HSE06 gives ordered TaPtSi0.5Ge0.5 (Pmn2_1) an E_form of -0.71 eV per atom.
rSCAN predicts that Cs2GeBr3Cl2I (Cm) (remark: doubtful: it includes the strain energy of another functional's geometry) has an excess enthalpy over a mechanical mixture of I4mm Cs2GeCl5I and I4mm Cs2GeBr5I of 3.125 meV/atom.